## reaction Ru(EtCp)(dmpd)* → Ru(EtCp)* + dmpd* on Ru(0001), dmpd: 2,4-dimethylpentadienyl
optB88-vdW//rev-vdW-DF2 results
remark: the same calculation in rev-vdW-DF2 missed its lab check; an adsorbed state has a lower form, perhaps behind a barrier; only an estimate, as no saddle converged
activation barrier from the adsorbed reactant: 0.80 eV

## ring opening of adsorbed cyclo[CCCH(O)CHCH] to CHCHCCCHO* on Mo(321)
RPBE//rev-vdW-DF2 results
activation barrier from the adsorbed reactant: 0.44 eV

## cyclo[CH(O)CH2CH2CHCHCH2CH2CH]* + * → cyclo[CCH2CH2CH(O)CHCH2CH2CH]* + H* over Rh(111)
RPBE//rev-vdW-DF2 results
activation barrier from the adsorbed reactant: 0.46 eV